First-principles data

Task: estimate the r2SCAN+rVV10 result for a neutral Si vacancy (site 1 of 2) in SnSi2Ge3 (P-4m2) (24-atom cell, from the pure elements) (remark: doubtful: it includes the strain energy of another functional's geometry).
Answer: defect formation energy 2.89 eV

Q: What does r²SCAN give for a neutral Bi-on-Ac antisite (BiAc) in BiAcNa₂Se₄ (P2/m) (32-atom cell, from the pure elements)?
A: The defect formation energy is 4.58 eV.